First-principles data

compound, case, theory, remark, Zr Bader charge (ground state) [e], "Q_Bader of Zr (final state, incl. core-hole charge) [e]"
hydroxylated m-ZrO2(-111) at a bridging OH coverage of 4.5 nm⁻², "surface Zr atom (bonded to 6 O, and to S of the adsorbate; 1.6 Å below the adsorbate-free surface's top heavy atom) beside intact adsorbed PhSH, coverage = 0.75/nm2", r²SCAN on r²SCAN+rVV10 geometries, "at best metastable, as a reacted form is lower", 2.61, 2.66